r2SCAN run on a-In–Ga–Zn–O with cation ratio In:Ga:Zn = 1:1:4, Zn atom (bonded to 4 O; to 5 O without the defect; 2.47 Å from the defect) at an O vacancy (charge 0; the missing O was bonded to 2 Ga and 2 Zn; nearest metals Ga at 1.5 Å, Ga at 1.6 Å, Zn at 2.5 Å, Zn at 2.8 Å and Zn at 3.3 Å) (remark: not checked against measurements; a learned potential made the glass; includes a lasting rearrangement of the glass; with the core hole its sign may differ) finished: initial-state Zn 1s core-level binding energy shift relative to the Zn average in the defect-free film = 0.06 eV, initial-state zinc 1s core-electron binding energy minus that of the same atom without the defect = 0.15 eV
r2SCAN run on CoAl (Pm3̄m, No. 221), tensile loading in the [110] direction, uniaxial stress state (remark: not checked against measurements; run without spin, though a magnetic state lies lower at the highest stress; approximate; only a few wavevectors were tested) finished: critical true stress σ_c (elastic instability occurs first) = 30.2 GPa, critical engineering tensile strain ε_c for the first lattice instability = 11.5 %